Simulation summary

- AsGa (F-43m), ordered alloy with boron at a site fraction x = 1/8 on the gallium sublattice, neutral Ga<sub>7</sub>BAs<sub>8</sub> supercell, space group F-43m, (111)[11-2] shear, all other stress components relaxed: r2SCAN length of the most stretched Ga–As bond at 17.5% shear strain 2.553 angstrom, length of the most stretched Ga–As bond at 21% shear strain 2.575 angstrom, length of the most stretched Ga–As bond at 24.5% shear strain 2.602 angstrom, length of the most stretched Ga–As bond at 28% shear strain 2.637 angstrom, length of the most stretched Ga–As bond at 31.5% shear strain 2.674 angstrom, length of the most stretched Ga–As bond at 35% shear strain 2.712 angstrom